r²SCAN+rVV10 predicts that the reaction O-H* + MoOCl4 → O-MoOCl3* + HCl on α-cristobalite SiO2(101) slab terminated by single silanols at a coverage of 4.9 nm⁻² (1.63 nm² cell) has a Mo-O distance of the bond formed in the reaction, in the product geometry of 1.87 angstrom.